DFT results

tetragonal Zr<sub>3</sub>S in P4<sub>2</sub>/n by DFT (r2SCAN) => G-modulus 61 GPa, E-modulus 157 GPa
LiCl in P63mc by DFT (r2SCAN) => G-modulus 9 GPa, E-modulus 25 GPa; vs expt.: LiCl (NaCl structure, Fm-3m): Young's modulus = 47.97 GPa (polycrystal, 298 K, Voigt-Reuss-Hill average of single-crystal constants, from single-crystal elastic constants); LiCl (rock salt, Fm-3m): shear modulus = 19.23 GPa (295 K, Hill average of measured single-crystal constants, ultrasonic pulse)
orthorhombic TiGeSi in Fdd2 by DFT (r2SCAN) => G-modulus 107 GPa, E-modulus 254 GPa
orthorhombic Al<sub>4</sub>SiC<sub>4</sub> in Pnma by r2SCAN+rVV10 => G-modulus 135 GPa, E-modulus 324 GPa